## zircon-type ZrSiO4, oxygen divacancy, charge +1, spin 1/2, about C2v symmetry, nucleus: Zr with 6 O at 2.11 to 2.23 Å, 2.95 Å from the atom with the most spin
PBEsol on HSE06 geometries results
remark: hardly checked against measurements for such a metal; the orbital term is left out, and may be large; the isotropic part lacks core polarization
⁹¹Zr anisotropic hyperfine coupling constant b (A∥ = a + 2b): -4.36 MHz